Crystal  Symmetry  Functional  Remark  Computed band gap [eV]
FrCuCoS2  I-4m2  HSE  -  2.15
K2BaUSe4  P2/m  HSE  -  2.29
Se2O2F2  C2, No. 5  HSE  -  2.30
BiZnO2F  P21/m, No. 11  HSE  -  4.42
TlAgMgSe2  Cmme, No. 67  HSE  -  1.84
KAgCoCl5  C2/c, No. 15  HSE  -  1.24
Na3ErCl6  P21/c, No. 14  HSE  4f levels left out  6.81
Cs4LiPu3O12  Fmm2, No. 42  HSE  -  2.32
Sn5Te6  C2/m, No. 12  HSE  -  0.00
Ra2AmWO6  Fm-3m, No. 225  HSE  -  0.08
Gd3BiO4Br4  Amm2, No. 38  HSE  -  4.87
Rb2PtAs2  Cmcm, No. 63  HSE  -  1.18
CuMg30NbO32  P4/mmm  HSE  -  1.79
Cu2MnO4  Fddd  HSE  -  0.00
Tl3Pr2NdTe6  C2/m  HSE  4f levels left out  0.94
InHfNbO6  P-31c, No. 163  r²SCAN  -  3.24
Ni3RhPt2  P4/mmm, No. 123  r²SCAN  -  0.00
Ag2Ti4O9  C2/m, No. 12  GW (G0W0 from r2SCAN)  -  3.47
Cm2Cl3  C2/m, No. 12  HSE  -  1.26
SrDyAgSe3  P21/m, No. 11  HSE  4f levels left out  1.67
CuSc4N3  P63/mmc, No. 194  HSE  -  0.00
AgAuAl2Te4  I-42m, No. 121  HSE  -  1.16
TlVCl4  I41/amd, No. 141  HSE  -  3.23
Na4Li5(BO3)3  C2/c, No. 15  HSE  -  5.80
La2MnTiS6  P21/c, No. 14  HSE  -  1.72
Y2Ir3CuSi4  P-4m2  HSE  -  0.00
FrNH2  P21/m, No. 11  HSE  -  2.67
Mn3FeAsP3  Pm, No. 6  HSE  -  0.00
ordered BBr0.5Cl2.5  Pm, No. 6  r2SCAN+rVV10  -  4.50
Sm2SCl4  C2/c  HSE  4f levels left out  4.59
Ba2ZnNbO6  Fm-3m  HSE  -  0.00
C12H10ClF3O3  P-1, No. 2  HSE  -  3.85